Simulation summary

We ran HSE06 on r2SCAN geometries on an O atom (bonded to 3 In and 1 Ga; 2.65 Å from the defect) at an O vacancy holding one H (charge +1; as H on metal; the missing O was bonded to 2 In and 1 Zn; nearest metals In at 2.0 Å, In at 2.2 Å, Zn at 2.6 Å, Ga at 3.4 Å and Ga at 3.6 Å) in amorphous InGaZnO4 (remark: such values missed their lab check; a learned potential made the glass; includes a lasting rearrangement of the glass) and found that its ¹⁷O quadrupolar coupling constant C_Q is -2.04 MHz.
We ran HSE06 on r2SCAN geometries on an O atom (bonded to 1 In and 3 Zn at 1.89 to 2.15 Å) in amorphous In-Zn oxide (In:Zn = 1:3) (defect-free, quenched sample 4) (remark: such values missed their lab check; a learned potential made the glass) and found that its ¹⁷O quadrupolar coupling constant C_Q is -1.74 MHz.
When an O atom (neighbours In at 2.09 Å (which has 5 O), In at 2.18 Å (5 O), In at 2.29 Å (5 O), In at 2.45 Å (7 O); 2.47 Å from the defect) at an O vacancy holding one H (charge +1; as H on metal; the missing O was bonded to 3 In; nearest metals In at 1.6 Å, In at 2.2 Å, In at 2.4 Å, In at 3.1 Å and In at 3.8 Å) in amorphous In2O3 is calculated with HSE06 on r2SCAN geometries (remark: such values missed their lab check; a learned potential made the glass; includes a lasting rearrangement of the glass), the ¹⁷O quadrupolar coupling constant C_Q is 3.17 MHz and the asymmetry parameter of the nuclear quadrupole interaction is 0.32.
We ran r²SCAN on an O atom (bonded to 1 In and 2 Ga; 3.62 Å from the defect) at an O vacancy holding one H (charge +1; as H on metal; the missing O was bonded to 1 In and 2 Ga; nearest metals Ga at 1.8 Å, In at 2.0 Å, Ga at 2.7 Å, Ga at 3.0 Å and In at 3.2 Å) in amorphous indium gallium oxide with an atomic In:Ga ratio of 1:1 (remark: such values missed their lab check; a learned potential made the glass) and found that its ¹⁷O quadrupolar coupling constant C_Q is 5.24 MHz and its asymmetry parameter of the nuclear quadrupole interaction is 0.26.
When an O atom (bonded to 1 In, 1 Ga and 2 Zn; 3.16 Å from the defect) at an O vacancy holding one H (charge +1; as H on metal; the missing O was bonded to 1 In, 1 Ga and 2 Zn; nearest metals Zn at 1.9 Å, Zn at 1.9 Å, In at 2.3 Å, Ga at 2.9 Å and Ga at 3.6 Å) in amorphous In-Ga-Zn oxide (In:Ga:Zn = 1:1:2) is calculated with HSE06 on r2SCAN geometries (remark: such values missed their lab check; a learned potential made the glass), the ¹⁷O quadrupolar coupling constant C_Q is 4.12 MHz.
When an O atom (bonded to 1 In, 1 Ga and 2 Zn; 2.68 Å from the defect) at an O vacancy (charge +2; the missing O was bonded to 1 In, 1 Ga and 1 Zn; nearest metals Zn at 2.1 Å, Ga at 2.7 Å, In at 2.9 Å, Zn at 3.4 Å and Ga at 3.5 Å) in non-crystalline In–Ga–Zn oxide with [In]:[Ga]:[Zn] = 1:2:1 is calculated with LAK on r2SCAN geometries (remark: such values missed their lab check; a learned potential made the glass; includes a lasting rearrangement of the glass; the sign means little, as η is near 1), the ¹⁷O quadrupolar coupling constant C_Q is -2.16 MHz.
When an O atom (neighbours Ga at 1.80 Å (which has 4 O), Zn at 1.91 Å (4 O), Zn at 1.94 Å (4 O); 3.54 Å from the defect) at an O vacancy (charge +2; the missing O was bonded to 1 In and 3 Zn; nearest metals Zn at 1.8 Å, Zn at 2.7 Å, In at 3.1 Å, Zn at 3.5 Å and Ga at 3.6 Å) in non-crystalline In–Ga–Zn oxide with [In]:[Ga]:[Zn] = 2:1:2 is calculated with r²SCAN (remark: such values missed their lab check; a learned potential made the glass; includes a lasting rearrangement of the glass; the sign means little, as η is near 1), the ¹⁷O quadrupolar coupling constant C_Q is -4.61 MHz and the asymmetry parameter of the nuclear quadrupole interaction is 0.96.
We ran HSE06 on r2SCAN geometries on an O atom (bonded to 1 In, 1 Ga and 1 Zn at 1.82 to 2.11 Å) in non-crystalline In–Ga–Zn oxide with [In]:[Ga]:[Zn] = 4:2:3 (quenched structure 5, no defects) (remark: such values missed their lab check; a learned potential made the glass) and found that its ¹⁷O quadrupolar coupling constant C_Q is 6.30 MHz.
When an O atom (bonded to 3 In and 1 Zn; 2.92 Å from the defect) at interstitial H (charge -1; as H on metal; nearest metals Ga at 1.8 Å, In at 1.9 Å, Ga at 2.8 Å, In at 3.1 Å and In at 3.3 Å) in non-crystalline In–Ga–Zn oxide with [In]:[Ga]:[Zn] = 2:2:1 is calculated with HSE06 on r2SCAN geometries (remark: such values missed their lab check; a learned potential made the glass; usually not the lowest form at this charge; the sign means little, as η is near 1), the ¹⁷O quadrupolar coupling constant C_Q is -2.83 MHz.
When an O atom (bonded to 4 Zn at 1.91 to 2.03 Å) in amorphous gallium zinc oxide with an atomic Ga:Zn ratio of 1:5 (quenched structure 2, no defects) is calculated with r²SCAN (remark: such values missed their lab check; a learned potential made the glass), the ¹⁷O quadrupolar coupling constant C_Q is 2.08 MHz and the asymmetry parameter of the nuclear quadrupole interaction is 0.50.
We ran LAK on r2SCAN geometries on an O atom (bonded to 2 In and 1 Zn at 1.91 to 2.11 Å) in non-crystalline In–Ga–Zn oxide with [In]:[Ga]:[Zn] = 2:1:1 (quenched structure 2, no defects) (remark: such values missed their lab check; a learned potential made the glass) and found that its ¹⁷O quadrupolar coupling constant C_Q is 3.98 MHz.
When an O atom (bonded to 1 In and 2 Ga at 1.81 to 2.12 Å) in amorphous In-Ga-Zn oxide (In:Ga:Zn = 1:4:1) (defect-free, quenched sample 2) is calculated with r²SCAN (remark: such values missed their lab check; a learned potential made the glass), the ¹⁷O quadrupolar coupling constant C_Q is 5.30 MHz and the asymmetry parameter of the nuclear quadrupole interaction is 0.59.